Simulation summary

Crystal	Symmetry	System	Functional	Formation energy with Fermi level in mid gap [eV]
Cu2HgSiTe3Se	Cm, monoclinic	Al_Si, in the growth that favours it most	r2SCAN+rVV10 with HSE06 band edges	0.38
Sm2Ti2O5S2	I4/mmm, tetragonal	F_S, in the growth that favours it most	r2SCAN with HSE06 band edges	-0.57
Ag3Cu3P2S8	P1, triclinic	F_S, site 1a at 0.4 0.5 0.78, in the growth that favours it most	r2SCAN with HSE06 band edges	1.28
zinc-blende cadmium(II) selenide	F-43m, cubic	F_Se, in the growth that favours it most	r2SCAN+rVV10 with HSE06 band edges	0.73